{"formula": "Sr4SiP4", "sg": "P42/nmc", "xc": "r2SCAN + SOC", "spin splitting ΔEVB [meV]": 0.00, "valence-band spin-splitting coefficient α [eV Å]": 0.00, "conduction-band spin splitting [meV]": 0.00, "coefficient α of the linear-in-k spin splitting in the conduction band [eV Å]": 0.00}
{"formula": "rubidium actinium tantalum oxide (Rb3AcTa2O8)", "sg": "P-3m1", "xc": "r2SCAN + SOC", "spin splitting ΔEVB [meV]": 0.00, "valence-band spin-splitting coefficient α [eV Å]": 0.00, "conduction-band spin splitting [meV]": 0.00, "coefficient α of the linear-in-k spin splitting in the conduction band [eV Å]": 0.00}
{"formula": "C14H8Br2", "sg": "P21", "xc": "r2SCAN + SOC", "spin splitting ΔEVB [meV]": 1, "conduction-band spin splitting [meV]": 0.00}
{"formula": "sodium silver bromide (Na2AgBr3)", "sg": "Immm", "xc": "r2SCAN + SOC", "spin splitting ΔEVB [meV]": 0.00, "valence-band spin-splitting coefficient α [eV Å]": 0.00, "conduction-band spin splitting [meV]": 0.00, "coefficient α of the linear-in-k spin splitting in the conduction band [eV Å]": 0.00}
{"formula": "RuS3Cl8", "sg": "P-1", "xc": "r2SCAN + SOC", "spin splitting ΔEVB [meV]": 0.00, "valence-band spin-splitting coefficient α [eV Å]": 0.00, "conduction-band spin splitting [meV]": 0.00, "coefficient α of the linear-in-k spin splitting in the conduction band [eV Å]": 0.00}
{"formula": "Li5H4F", "sg": "R-3m", "xc": "r2SCAN + SOC", "spin splitting ΔEVB [meV]": 0.00, "valence-band spin-splitting coefficient α [eV Å]": 0.00, "conduction-band spin splitting [meV]": 0.00, "coefficient α of the linear-in-k spin splitting in the conduction band [eV Å]": 0.00}
{"formula": "La2TeO6", "sg": "P321", "xc": "r2SCAN + SOC", "spin splitting ΔEVB [meV]": 6, "valence-band spin-splitting coefficient α [eV Å]": 0.09, "conduction-band spin splitting [meV]": 0.00}
{"formula": "TiGe2O6", "sg": "C2/c", "xc": "r2SCAN + SOC", "spin splitting ΔEVB [meV]": 0.00, "valence-band spin-splitting coefficient α [eV Å]": 0.00, "conduction-band spin splitting [meV]": 0.00, "coefficient α of the linear-in-k spin splitting in the conduction band [eV Å]": 0.00}
{"formula": "lithium zirconium fluoride (Li3Zr4F19)", "sg": "P-1", "xc": "r2SCAN + SOC", "spin splitting ΔEVB [meV]": 0.00, "valence-band spin-splitting coefficient α [eV Å]": 0.00, "conduction-band spin splitting [meV]": 0.00, "coefficient α of the linear-in-k spin splitting in the conduction band [eV Å]": 0.00}
{"formula": "C32H30N10O4S2", "sg": "P-1", "xc": "r2SCAN + SOC", "spin splitting ΔEVB [meV]": 0.00, "valence-band spin-splitting coefficient α [eV Å]": 0.00, "conduction-band spin splitting [meV]": 0.00, "coefficient α of the linear-in-k spin splitting in the conduction band [eV Å]": 0.00}
{"formula": "AcB3O6", "sg": "Ibam", "xc": "r2SCAN + SOC", "spin splitting ΔEVB [meV]": 0.00, "valence-band spin-splitting coefficient α [eV Å]": 0.00, "conduction-band spin splitting [meV]": 0.00, "coefficient α of the linear-in-k spin splitting in the conduction band [eV Å]": 0.00}
{"formula": "Na2PtTe2", "sg": "Cmc21", "xc": "r2SCAN + SOC", "spin splitting ΔEVB [meV]": 37, "valence-band spin-splitting coefficient α [eV Å]": 0.31, "conduction-band spin splitting [meV]": 16}
{"formula": "Ca2WO5", "sg": "Pnma", "xc": "r2SCAN + SOC", "spin splitting ΔEVB [meV]": 0.00, "valence-band spin-splitting coefficient α [eV Å]": 0.00, "conduction-band spin splitting [meV]": 0.00, "coefficient α of the linear-in-k spin splitting in the conduction band [eV Å]": 0.00}
{"formula": "C26H31NO4", "sg": "P1", "xc": "r2SCAN + SOC", "spin splitting ΔEVB [meV]": 0.00, "conduction-band spin splitting [meV]": 0.00}
{"formula": "GeS", "sg": "P4/m", "xc": "r2SCAN + SOC", "spin splitting ΔEVB [meV]": 0.00, "valence-band spin-splitting coefficient α [eV Å]": 0.00, "conduction-band spin splitting [meV]": 0.00, "coefficient α of the linear-in-k spin splitting in the conduction band [eV Å]": 0.00}
{"formula": "TeO2", "sg": "Ima2", "xc": "r2SCAN + SOC", "spin splitting ΔEVB [meV]": 55, "conduction-band spin splitting [meV]": 35}